Calculated properties

Within hybrid DFT (HSE06), a neutral missing O atom (site 2 of 2) in lithium ruthenium oxide (LiRuO<sub>3</sub>) (space group C2/m) (30-atom simulation cell, with respect to the elemental phases) (remark: doubtful: it includes the strain energy of another functional's geometry) is found to have a formation energy of 1.69 eV. Within DFT-PBEsol, a neutral missing Cr atom in rubidium chromium fluoride (Rb<sub>2</sub>CrF<sub>5</sub>) (space group P4/mmm) (32-atom simulation cell, with respect to the elemental phases) is found to have a formation energy of 7.68 eV. Within DFT (LDA), a neutral missing Ca atom (next to 3 Ca, 12 Ni and 1 Y) in Ca-Y-Ni compound Ca<sub>3</sub>YNi<sub>8</sub> (space group Cm) (36-atom simulation cell, with respect to the elemental phases) (remark: doubtful: it includes the strain energy of another functional's geometry) is found to have a formation energy of 1.28 eV. Within WC, a neutral missing K atom in potassium zinc antimonide (KZnSb) (space group P-6m2) (24-atom simulation cell, with respect to the elemental phases) (remark: doubtful: it includes the strain energy of another functional's geometry) is found to have a formation energy of 2.02 eV. Within rMS-RPBEl, a neutral missing C atom (site 1 of 2) in AlNb<sub>3</sub>C<sub>2</sub>N<sub>2</sub> (space group P3m1) (32-atom simulation cell, with respect to the elemental phases) (remark: doubtful: it includes the strain energy of another functional's geometry) is found to have a formation energy of 0.45 eV. Within N12, a neutral Au vacancy in AgAuS2 (space group C2/m) (36-atom cell, from the pure elements) (remark: doubtful: it includes the strain energy of another functional's geometry) is found to have a formation energy of 2.15 eV. Within DFT (r2SCAN), a neutral missing Te atom (site 1 of 6) in cadmium mercury zinc telluride (CdHgZnTe<sub>3</sub>) (space group P3m1) (36-atom simulation cell, with respect to the elemental phases) is found to have a formation energy of 1.85 eV. A neutral Mg-on-Hf antisite defect in Mg-Hf-Al compound MgHfAl<sub>2</sub> (space group P4/mmm) (32-atom simulation cell, with respect to the elemental phases) was studied in DFT-PBEsol, where its formation energy equals 1.36 eV. A neutral Sr self-interstitial in Sr-Ag-Ga compound SrAg<sub>3</sub>Ga<sub>2</sub> (space group P6/mmm) (36-atom simulation cell, with respect to the elemental phases) was studied in PET-OMat-S (machine-learned potential), where its formation energy equals 1.99 eV. Within vdW-DF2, a neutral missing Nb atom in lutetium niobium nitride (LuNbN<sub>2</sub>) (space group P6<sub>3</sub>/mmc) (32-atom simulation cell, with respect to the elemental phases) (remark: doubtful: it includes the strain energy of another functional's geometry) is found to have a formation energy of 3.90 eV. Within DFT (LDA), a neutral P vacancy (site 1 of 3) in Al2PAs (space group C2) (36-atom cell, from the pure elements) (remark: doubtful: it includes the strain energy of another functional's geometry) is found to have a formation energy of 4.22 eV. Within DFT-PBEsol, a neutral Ce vacancy in BaCeN2 (space group P63/mmc) (32-atom cell, from the pure elements) is found to have a formation energy of 9.70 eV. A neutral Pt-on-Zr antisite in ZrPt6Cu (space group P4/mmm) (32-atom cell, from the pure elements) was studied in DFT (r2SCAN), where its formation energy equals 4.80 eV. A neutral O self-interstitial in magnesium cadmium zinc oxide (Mg<sub>3</sub>CdZn<sub>3</sub>O<sub>7</sub>) (space group Cm) (28-atom simulation cell, with respect to the elemental phases) was studied in DFT (r2SCAN), where its formation energy equals 1.37 eV. A neutral Ar interstitial in Ca3TaN3 (space group Cmcm) (28-atom cell, from the pure elements) was studied in hybrid DFT (HSE06) (remark: doubtful: it includes the strain energy of another functional's geometry), where its formation energy equals 4.85 eV. A neutral vanadium-on-Pd antisite defect (site 4 of 5) in V-Pd-Al compound VPd<sub>14</sub>Al (space group P4/mmm) (32-atom simulation cell, with respect to the elemental phases) was studied in DFT-PBEsol, where its formation energy equals -0.54 eV.